Computed values

When H in place of one Ru atom 1.3 Å below the Al-terminated RuAl(100) surface (H sits at the side of the vacancy, whose formation is included) is calculated with rev-vdW-DF2, the H height above the topmost atoms of the clean surface is -2.64 Å, the H offset from the lattice site is 1.38 Å, the minimum H–Ru interatomic distance is 1.65 Å, the Bader charge on H is -0.44 e and the maximum atomic displacement d$_{max}$ in the host is 0.12 Å. We ran rev-vdW-DF2 on one H atom filling a single Ni vacancy 1.7 Å beneath the Ni/Si-terminated (111) facet of NiSi (axes b < a < c, H sits at the side of the vacancy, whose formation is included) and found that its H height above the topmost atoms of the clean surface is -0.88 Å, its H offset from the lattice site is 1.42 Å, its minimum H–Ni interatomic distance is 1.61 Å, its minimum H–Si interatomic distance is 1.76 Å, its Bader charge on H is -0.41 e and its maximum atomic displacement d$_{max}$ in the host is 0.29 Å. When a single H_Si defect 1.5 Å beneath the Si-terminated CoSi$_{2}$(111) surface (H sits at the side of the vacancy, whose formation is included) is calculated with rev-vdW-DF2 (remark: metastable, as the impurity lies lower away from the site), the H height above the topmost atoms of the clean surface is -1.02 Å, the H offset from the lattice site is 1.08 Å, the minimum H–Si interatomic distance is 1.72 Å, the minimum H–Co interatomic distance is 1.81 Å, the Bader charge on H is -0.35 e and the maximum atomic displacement d$_{max}$ in the host is 0.16 Å. We ran rev-vdW-DF2 on interstitial H in the subsurface of Si-terminated Mo$_{3}$Si(110) (1.5 H/nm², most stable site at a depth of 2.15–4.3 Å) and found that its H height above the topmost atoms of the clean surface is -4.11 Å, its minimum H–Mo interatomic distance is 1.79 Å and its Bader charge on H is -0.46 e. We ran rev-vdW-DF2 on the transition state for diffusion of H into the stepped Mo(321) surface (14.4 H/nm² (8/cell), weakest-bound adatom, surface ↔ subsurface (≤ 2.15 Å deep), most stable site of each, rest on the surface) and found that its H height above the topmost atoms of the clean surface is -1.13 Å, its minimum H–Mo interatomic distance is 1.79 Å, its shortest distance from this hydrogen atom to another hydrogen atom of the layer is 2.30 Å and its Bader charge on H is -0.49 e. We ran rev-vdW-DF2 on hydrogen incorporated at one Si lattice site 0.6 Å beneath the Si-terminated (111) surface of TiSi$_{2}$ (C54) (axes a < b < c, H sits at the side of the vacancy, whose formation is included) (remark: the clean surface is partly reconstructed) and found that its H height above the topmost atoms of the clean surface is -0.54 Å, its H offset from the lattice site is 1.18 Å, its minimum H–Ti interatomic distance is 1.86 Å, its Bader charge on H is -0.52 e and its maximum atomic displacement d$_{max}$ in the host is 0.19 Å. We ran rev-vdW-DF2 on H in place of one Sc atom 0.2 Å below the Al/Sc-terminated Al3Sc(111) surface (H sits at the side of the vacancy, whose formation is included) and found that its H height above the topmost atoms of the clean surface is 0.82 Å, its H offset from the lattice site is 2.17 Å, its minimum H–Al interatomic distance is 1.80 Å, its Bader charge on H is -0.82 e and its maximum atomic displacement d$_{max}$ in the host is 0.16 Å. We ran rev-vdW-DF2 on the transition-state structure for H diffusing into CoSi(100) (Co/Si termination) (H coverage 1.3 atoms/nm², between the most stable surface site and the most stable subsurface site up to 2.15 Å deep) and found that its H height above the topmost atoms of the clean surface is -0.83 Å, its minimum H–Co interatomic distance is 1.53 Å, its minimum H–Si interatomic distance is 1.71 Å and its Bader charge on H is -0.42 e. When the saddle point for H migration into the Cu(110) surface (between the most stable absorbed states of H at depths ≤ 2.15 Å and 2.15–4.3 Å, at 1.8 atoms/nm²) is calculated with rev-vdW-DF2, the H height above the topmost atoms of the clean surface is -4.46 Å, the minimum H–Cu interatomic distance is 1.61 Å and the Bader charge on H is -0.22 e. We ran rev-vdW-DF2 on the transition state for diffusion of H into the W(110) surface (the most weakly bound atom of an adsorbed layer of 15.8 H atoms/nm² (9 per cell), with the others left on the surface, between its most stable site on the surface and that up to 2.15 Å deep) (remark: the saddle leads to a state with another adatom moved) and found that its H height above the topmost atoms of the clean surface is -0.26 Å, its minimum H–W interatomic distance is 1.83 Å, its shortest distance from the H atom to another H atom is 2.17 Å, its shortest distance from this hydrogen atom to another hydrogen atom of the layer is 2.17 Å and its Bader charge on H is -0.49 e. We ran rev-vdW-DF2 on H absorbed interstitially just under the (110) surface of Nb (1.6 H/nm², most stable site at a depth of 2.15–4.3 Å) and found that its H height above the topmost atoms of the clean surface is -3.97 Å, its minimum H–Nb interatomic distance is 1.91 Å and its Bader charge on H is -0.62 e. When H absorbed interstitially just under the (0001) surface of Ru (9 H* per cell, areal density 15.7 nm⁻², weakest-binding one moved to its minimum-energy site 2.15–4.3 Å under the surface, other H* staying adsorbed) is calculated with rev-vdW-DF2, the H height above the topmost atoms of the clean surface is -3.14 Å, the minimum H–Ru interatomic distance is 1.92 Å, the shortest distance from this hydrogen atom to another hydrogen atom of the layer is 4.26 Å and the Bader charge on H is -0.18 e. We ran rev-vdW-DF2 on the transition state for diffusion of H into the Si-terminated NiSi2(111) surface (2.0 H atoms/nm², between its most stable site on the surface and that up to 2.58 Å deep) and found that its H height above the topmost atoms of the clean surface is -1.59 Å, its minimum H–Si interatomic distance is 1.64 Å, its minimum H–Ni interatomic distance is 1.92 Å and its Bader charge on H is -0.50 e. We ran rev-vdW-DF2 on the transition state for diffusion of H into the Si-terminated tetragonal WSi2(112) surface (H coverage 1.2 atoms/nm², between the most stable surface site and the most stable subsurface site up to 2.15 Å deep) and found that its H height above the topmost atoms of the clean surface is -1.81 Å, its minimum H–Si interatomic distance is 1.63 Å, its minimum H–W interatomic distance is 1.74 Å and its Bader charge on H is -0.66 e. When H absorbed interstitially just under the (110) surface of Rh (1.6 H/nm², most stable site at a depth of 2.15–4.3 Å) is calculated with rev-vdW-DF2, the H height above the topmost atoms of the clean surface is -3.88 Å, the minimum H–Rh interatomic distance is 1.92 Å and the Bader charge on H is -0.06 e. When H absorbed interstitially just under the Al-terminated (001) surface of CuAl$_{2}$ (θ phase) (7 H* per cell, areal density 9.6 nm⁻², weakest-binding one moved to its minimum-energy site 2.15–5 Å under the surface, other H* staying adsorbed) is calculated with rev-vdW-DF2, the H height above the topmost atoms of the clean surface is -4.63 Å, the minimum H–Al interatomic distance is 1.65 Å, the shortest distance from this hydrogen atom to another hydrogen atom of the layer is 5.67 Å and the Bader charge on H is -0.88 e. We ran rev-vdW-DF2 on the transition-state structure for H diffusing into NiAl(110) (Al/Ni termination) (between the most stable absorbed states of H at depths ≤ 2.15 Å and 2.15–4.3 Å, at 1.4 atoms/nm²) and found that its H height above the topmost atoms of the clean surface is -2.20 Å, its minimum H–Ni interatomic distance is 1.55 Å, its minimum H–Al interatomic distance is 1.75 Å and its Bader charge on H is -0.62 e. We ran rev-vdW-DF2 on subsurface interstitial H under the Ir(100) surface (1.7 H atoms/nm², most stable site up to 2.15 Å deep) (remark: the real surface reconstructs, unlike this one) and found that its H height above the topmost atoms of the clean surface is -1.62 Å, its minimum H–Ir interatomic distance is 1.72 Å and its Bader charge on H is 0.03 e. We ran rev-vdW-DF2 on subsurface interstitial H under the Ru/Si-terminated CsCl-type RuSi(110) surface (1.4 H/nm², most stable site at a depth of 2.15–4.3 Å) and found that its H height above the topmost atoms of the clean surface is -2.74 Å, its minimum H–Ru interatomic distance is 1.68 Å, its minimum H–Si interatomic distance is 1.86 Å and its Bader charge on H is -0.35 e. When the transition state for diffusion of H into the Al/Rh-terminated RhAl(110) surface (the most weakly bound atom of an adsorbed layer of 10.6 H atoms/nm² (8 per cell), with the others left on the surface, between its most stable site on the surface and that up to 2.15 Å deep) is calculated with rev-vdW-DF2, the H height above the topmost atoms of the clean surface is -0.59 Å, the minimum H–Rh interatomic distance is 1.70 Å, the minimum H–Al interatomic distance is 1.90 Å, the shortest distance from this hydrogen atom to another hydrogen atom of the layer is 2.35 Å and the Bader charge on H is -0.47 e. We ran rev-vdW-DF2 on H absorbed interstitially just under the (111) surface of Pd (1.7 H/nm², most stable site at a depth of 2.15–4.3 Å) and found that its H height above the topmost atoms of the clean surface is -3.27 Å, its minimum H–Pd interatomic distance is 1.92 Å and its Bader charge on H is -0.01 e. We ran rev-vdW-DF2 on atomic H on the Si-terminated tetragonal MoSi2(112) surface (1.2 H/nm², most stable site) and found that its H height above the topmost atoms of the clean surface is 1.66 Å, its minimum H–Si interatomic distance is 1.51 Å and its Bader charge on H is -0.58 e. When H absorbed interstitially just under the (111) surface of Pt (2.1 H/nm², most stable site at a depth of 2.15–4.3 Å) is calculated with rev-vdW-DF2, the H height above the topmost atoms of the clean surface is -3.22 Å, the minimum H–Pt interatomic distance is 1.79 Å and the Bader charge on H is 0.05 e. We ran rev-vdW-DF2 on H in place of one Al atom 4.4 Å below the Al/Ir-terminated IrAl(110) surface (H sits at the side of the vacancy, whose formation is included) and found that its H height above the topmost atoms of the clean surface is -3.37 Å, its H offset from the lattice site is 1.03 Å, its minimum H–Ir interatomic distance is 1.76 Å, its Bader charge on H is -0.05 e and its maximum atomic displacement d$_{max}$ in the host is 0.09 Å. We ran rev-vdW-DF2 on atomic H on the Al-terminated Al3Ti(110) surface (1.4 H atoms/nm², most stable site) and found that its H height above the topmost atoms of the clean surface is 0.04 Å, its minimum H–Al interatomic distance is 1.84 Å, its minimum H–Ti interatomic distance is 1.89 Å and its Bader charge on H is -0.88 e.